Crystal & Symmetry & Case & Functional & Remark & E$_{int}$ of the pair (< 0 for attraction) [eV] \\
\hline
InGa7AsP7 & Pm & middle pair & SCAN0 & doubtful: it includes the strain energy of another functional's geometry & 0.102 \\
monoclinic intermetallic Zn$_2$Pt$_{19}$Ag$_{15}$ & Cm & two solute atoms far from each other & BEEF-vdW & doubtful: it includes the strain energy of another functional's geometry & -0.172 \\